DFT results

[DFT-LDA] In₂AlMgSr₂ (Cm, No. 8), uniaxial strain ε = +2.25% along [010]: DOS near EF (about ±0.2 eV) = 0.445 states/eV per atom
[DFT-LDA] Ga3AlP2Sb2 (R3m): cell volume per atom = 23.8 Å3/atom
[HISS+SOC] Na2CaHfTe4 (P2/m): cell volume per atom = 30.7 Å3/atom
[HSE] InMn (P4/mmm, No. 123) (remark: doubtful): lowest zone-centre optic mode frequency (negative when imaginary) = 119.4 cm⁻¹
[HSE] CrCoCu₂O₄ (C2/m, No. 12), ε_biax = +2.4% in the (001) plane: maximum site-projected spin moment = 2.851 μB
[r²SCAN] BaAg2SiSe4 (I222): cell length a = 6.996 Å, b lattice parameter = 7.308 Å, c-axis lattice parameter = 8.285 Å, ρ = 5.465 g/cc, mean nearest-neighbour distance = 2.501 Å [measured: BaAg2SiSe4 (tetragonal, I-42m): density = 5.631 g/cm³ (calculated from X-ray cell)]
[HSE] Ga₂YGe₂ (I4/mmm, No. 139): DOS near EF (about ±0.2 eV) = 0.289 states/eV per atom
[HSE] GaPdPt₂ (Fmmm, No. 69): heat of formation = -0.61 eV/atom
[GGA-PBEsol] Al₆PtNiRh₄ (I4/mmm, No. 139): cell volume per atom = 13.1 Å3/atom
[optB88-vdW] BiAgFr₂Br₃Cl₃ (Fmm2, No. 42): cell volume per atom = 34.2 Å3/atom
[HSE] PtMo₃NbTa₃ (Pmmm, No. 47): DOS near EF (about ±0.4 eV) = 0.448 states/eV per atom, maximum zone-centre vibrational frequency of the computational cell = 264.6 cm⁻¹, ΔH_mix relative to Nb₄Mo₃Pt (Pmmm) and Ta₄Mo₃Pt (Pmmm) = 2.172 meV per atom
[WC] SnCaBa₂SeS₃ (Pm, No. 6): theoretical band gap = 1.48 eV